Calculated properties

* BaNi (space group P63/mmc): SevenNet-0 (machine-learned potential) volume per atom 27.7 Å^3/atom
* monoclinic Pb6SSe5 (space group C2/m, #12), (100) in-plane biaxial strain of +0.5%: hybrid DFT (HSE06) longest Se bond length in the first coordination shell 3.134 Å, out-of-plane strain normal to (100) -0.510 %